Calculated properties

- Sr2NF [Fd-3m]: DFT (LDA) electron effective mass 0.37 m₀
- Ac4N2Se2O [Cm, no. 8]: DFT-r2SCAN (remark: doubtful) electron effective mass 0.41 m₀
- ZrSnPtS4Se2 [Cm]: SCAN+rVV10 electron effective mass 0.68 m₀
- Na2PbGeCl6 [R3, no. 146]: r2SCAN+rVV10 electron effective mass 0.93 m₀
- NaLi2Zr3Rh3Sn3 [Imm2, no. 44]: WC (remark: doubtful) electron effective mass 2.34 m₀
- Mo2OF8 [C2/m]: r2SCAN+rVV10 (remark: doubtful) electron effective mass 3.14 m₀
- CsPtO6I [P312, no. 149]: DFT-PBEsol electron effective mass 1.42 m₀
- NaPS2 [R3m, no. 160]: TASK electron effective mass 0.27 m₀
- RbAuF6 [R-3, no. 148]: DFT-r2SCAN (remark: doubtful) electron effective mass 4.95 m₀
- GaTaO4 [C2/m, no. 12]: DFT-r2SCAN (remark: doubtful) electron effective mass 1.61 m₀
- Ba4BiSbO8 [Cmmm, no. 65]: DFT-PBEsol electron effective mass 0.48 m₀
- BeHgS2 [I-42d, no. 122]: DFT-PBEsol electron effective mass 0.21 m₀
- ordered InSe0.5S0.5 [R3m, no. 160]: rev-vdW-DF2 electron effective mass 0.10 m₀
- NaC2Se2 [C2/m, no. 12]: AM05 (remark: doubtful) electron effective mass 1.56 m₀
- BePbN2 [I-42d, no. 122]: mBJ+SOC electron effective mass 0.21 m₀
- KTlPb2Br6 [R3, no. 146]: DFT-r2SCAN electron effective mass 0.83 m₀
- InGa2PAs2 [Cm, no. 8]: DFT-r2SCAN electron effective mass 0.06 m₀
- CsKPdBr4 [I-4m2, no. 119]: DFT-r2SCAN electron effective mass 1.07 m₀
- MgGa2S3Se [P1, no. 1]: r2SCAN+rVV10 electron effective mass 0.27 m₀
- ordered K1.5Na0.5S [P-4m2, no. 115]: DFT-PBEsol electron effective mass 0.34 m₀
- Zn3AsBr3 [Pm]: DFT-PBEsol electron effective mass 0.17 m₀
- CsRbTeSe [P3m1, no. 156]: N12-SX electron effective mass 0.35 m₀
- KAuSeS [Pmc21]: TASK electron effective mass 0.76 m₀
- anti-K2NiF4-type Sr4Sb2O: optB86b-vdW+U electron effective mass 0.20 m₀
- RbYTe2 [R3m, no. 160]: optB88-vdW electron effective mass 0.57 m₀
- ScSb3Se4Te2 [Cm, no. 8]: mTASK electron effective mass 0.34 m₀
- Zn2GeTe4 [I-4, no. 82]: WC (remark: doubtful) electron effective mass 0.07 m₀
- Ag3PS4 [P-43m, no. 215]: r2SCAN-L electron effective mass 0.37 m₀
- Mg2FeH6 [Fm-3m], at 10 GPa: DFT (LDA) electron effective mass 0.86 m₀
- RbLi2Sb [R-3m]: DFT (LDA) electron effective mass 0.17 m₀
- NiIn2S4 [C2/m]: BEEF-vdW (remark: doubtful) electron effective mass 1.13 m₀
- NaGeO6I [P312]: DFT-PBEsol electron effective mass 0.53 m₀